First-principles data

LAK on r²SCAN geometries run on amorphous In-Ga-Zn-O (In:Ga:Zn = 1:2:1), O atom (bonded to 2 In and 1 Ga; 3.70 Å from the defect) at interstitial H (charge -1; as H on metal; nearest metals Zn at 1.6 Å, Ga at 1.8 Å, Ga at 2.6 Å, Ga at 3.2 Å and In at 3.2 Å) (remark: such values missed their lab check; a learned potential made the glass; usually not the lowest form at this charge; includes a lasting rearrangement of the glass) finished: electric quadrupole coupling constant C_Q of the O-17 nucleus = 4.77 MHz
r²SCAN run on zinc-blende GeSi, Si vacancy adjacent to a H interstitial defect, ordered-alloy cell, N↑ − N↓ equivalent to 2 μB with defect charge -1 and 1 μB with defect charge -2 (remark: the spin is unsure; such values missed their lab check) finished: PL band width W(0 K) for hole capture by the -2 state = 0.10 eV
r²SCAN on r²SCAN+rVV10 geometries run on zinc-blende ZnS(110) at 1 ML H2S (one per top Zn), a third of it split into SH and H, Cl atom (in Cl4Hf; bonded to Hf; Cl-Hf 2.37 Å) of reacted HfCl4 (turned into Cl4H2HfS (with H2S from the slab, on S and Zn)), θ = 0.82 nm⁻² (remark: the surface is metastable, as it has a lower form; other products may be lower) finished: ground-state Bader charge of Cl = -0.64 e, QTAIM charge of Cl in the presence of the core hole, including the hole's charge = 0.05 e, number of electrons gained by the adsorbate on core-hole formation from Bader analysis, which overestimates the charge transfer = 0.18
RPBE on r²SCAN geometries run on pristine copper (110) surface, recoil ejection of Cu from the surface, θ_kick = 50° (outward normal = 0°), random open azimuth, outermost Cu held to the surface by 7 Cu-Cu bonds, 0.72 nm² lateral cell, 0 K (remark: the same calculation in r2SCAN missed its lab check on differences between elements' cohesive energies) finished: unrelaxed removal energy of neutral Cu (all atoms fixed) = 3.17 eV
RPBE//rev-vdW-DF2 run on the reaction SiH2Cl2* → SiHCl2* + H* on Si-terminated CoSi2(111) precovered with 3.4 acac per nm², 1.49 nm² cell, acac: acetylacetonate (remark: the surface itself rearranges; the layer rearranges into a lower form than its reference; an adsorbed state may be short-lived; the layer has a lower arrangement that the search missed; counts from the reactant's rearranged layer; the top may be too high, as its layer is in a higher form than the reactant's; the reactant is unbound in this method, so this means little) finished: barrier height from the adsorbed reactant to the transition state = 2.23 eV
r²SCAN run on α-quartz germanium(IV) oxide, H interstitial defect adjacent to a H interstitial defect, charge 0, C2 symmetry, local vibrational mode: the 2nd highest of 5, a rattling of H2 mixed with its rotation, which is far from harmonic, in a phonon gap finished: proportion of the vibrational mode's kinetic energy carried by the other atom of the defect's H pair = 0.76, KE(H)/KE(mode) for one of the defect's two H atoms = 0.12, inclination to the c axis of the motion of the other atom of the defect's hydrogen pair = 85 degrees
HSE06 on r²SCAN geometries run on amorphous oxide of Ga and Zn in the atomic ratio 5:1, O atom (of a hydroxyl; neighbours Ga at 2.03 Å (which has 5 O), Zn at 2.09 Å (5 O), Ga at 2.10 Å (4 O); H at 1.009 Å; 1.01 Å from the defect) at interstitial H (charge -1; as a hydroxyl; nearest metals Ga at 2.3 Å, Ga at 2.4 Å, Ga at 2.4 Å, Zn at 2.7 Å and Ga at 3.1 Å) (remark: such values missed their lab check; a learned potential made the glass; metals trap two of the electrons; includes a lasting rearrangement of the glass) finished: electric quadrupole coupling constant C_Q of the O-17 nucleus = 5.41 MHz, asymmetry parameter η of the electric field gradient tensor = 0.53
r²SCAN on r²SCAN+rVV10 geometries run on a-Ta2O5 functionalized with OH at 4.7 groups/nm², surface O atom (bonded to Ta, and to Al of the adsorbate; 1.2 Å below the adsorbate-free surface's top heavy atom) beside the adsorbed product of the step O-AlEt2* + H2O → O-AlEt(OH)* + C2H6 (earlier: AlEt3 monomer binds at O-H and loses Et as C2H6), θ = 0.79 nm⁻² (remark: one small patch, and a learned potential made the glass; the surface is metastable, as it has a lower form; the product may have lower forms) finished: ground-state Bader charge of O = -1.27 e, QTAIM charge of O in the presence of the core hole, including the hole's charge = -0.76 e
r²SCAN+rVV10 run on β-phase Si3N4 (0001) surface with areal densities of 6.0 OH/nm² and 6.0 NH/nm², band of the symmetric C-H stretch of CH3 bonded to Si (3 modes per cell) at the reacting site after the step O-H* + SiMe3(NMe2) → O-SiMe3* + HNMe2, 1.5 nm² supercell (remark: not checked against measurements; the product may have lower forms) finished: absolute IR intensity A per cell (E-field perpendicular to the surface) = 2.2 km/mol
HISS run on CuAu-type As2GaIn, As antisite on the Ga site, total spin moment of 0 μB in the +2 charge state and 1 μB in the +1 charge state (remark: such values missed their lab check) finished: luminescence band width at 0 K for capture of an electron by the defect with charge +2 = 0.14 eV, PL band width W(0 K) for hole capture by the +1 state = 0.14 eV
PBE0-D3(BJ) on r²SCAN+rVV10 geometries run on TiO2 (amorphous), reaction Ti-O + CH3OH → Ti-OCH3 + H-O of one molecule with one Ti-O bond, one bond chosen for product stability, 1.93 Å long, coordination 5 O at the attacked Ti and 2 Ti at the leaving O, angle at that O 155° (remark: barely checked against measurements; a learned potential made the glass; other bonds change too; probably about 0.2 eV too low, to judge by coupled cluster on molecules; the search is unsure in glasses with a metal; the attacked bond doesn't fully break; includes a lasting rearrangement of the glass) finished: transition-state energy relative to the gas-phase molecule and pristine glass = 1.14 eV
LAK + defect scattering theory run on cubic AlZr3 (Pm-3m), N interstitial defect adjacent to an Al vacancy (remark: not checked against measurements; probably only metastable against splitting into two defects) finished: residual resistivity per atomic percent in the dilute limit = 22.9 μΩ cm per at.%
r²SCAN molecular dynamics run on monolayer of MoS2, one impact of a neutral 25 eV Xe atom, incident along the normal, aimed at a point 0.1 Å from the highest Mo atom, on a line that passes 1.77 Å from S at the top and 1.80 Å from S at the top, slab at 0 K, depths below the host's highest atom, negative above it (remark: one trajectory, not a mean) finished: Ek(projectile) at t = 111.6 fs = 0.21 eV, Ek(projectile) at t = 196.6 fs = 1.34 eV, Ek(projectile) at t = 230.5 fs = 3.86 eV, Ek(projectile) at t = 255.4 fs = 4.95 eV, Ek(projectile) at t = 303.7 fs = 5.23 eV
binary-encounter-Bethe (BEB) theory on G0W0 levels//ωB97X-D3(BJ) run on gaseous NiCp(allyl), name: (allyl)(cyclopentadienyl)nickel (remark: not checked against measurements) finished: 50 eV total electron ionisation (EI) cross-section = 22.7 Å², 70 eV total electron ionisation (EI) cross-section = 24.3 Å², 100 eV total electron ionisation (EI) cross-section = 24.1 Å², 200 eV total electron ionisation (EI) cross-section = 19.9 Å², 500 eV total electron ionisation (EI) cross-section = 12.3 Å², 1000 eV total electron ionisation (EI) cross-section = 7.65 Å²
HSE06 run on α-Al2O3 (R-3c), Ca on Al's site next to a vacancy of Al, charge -3, spin 1/2, about C1 symmetry, nucleus: Al with 6 O at 1.82 to 1.97 Å, 3.86 Å from the atom with the most spin finished: integrated spin magnetization in the atom's Voronoi volume = 0.011 electrons, s-projected spin magnetization within the atom's PAW sphere = 0.002 electrons, p-orbital spin population in the atom's PAW sphere = 0.007 electrons, d-orbital spin population in the atom's PAW sphere = 0.005 electrons
ωB97M-V/SMD//B3LYP-D4 run on H2SO4-promoted hydrolysis of the Si-O linkage of Si(OH)3-OH in water, associative mechanism, 3 additional explicit waters, preformed etchant complex at 1 mol/L (remark: this method missed its lab check; the change with temperature is unreliable) finished: ΔG‡(80 °C, largest rise from reactants or any earlier minimum) = 71.4 kJ/mol, log10 of the Eyring rate constant per bond (s⁻¹) at 80 °C and 1 M preassociated etchant = 2.3, ΔG‡(160 °C, largest rise from reactants or any earlier minimum) = 87.3 kJ/mol, log10 of the Eyring rate constant per bond (s⁻¹) at 160 °C and 1 M preassociated etchant = 2.4